Simulation summary

Fr2Cd2Te3 in C2/m, #12 was studied in r2SCAN+rVV10, where its nearest neighbours (Cd–Te) equals 2.77 Å and its nearest neighbours (Fr–Te) equals 3.74 Å.
tungsten monohydride (WH) in P6_3/mmc, #194 was studied in DFT (r2SCAN), where its nearest neighbours (W–H) equals 2.06 Å.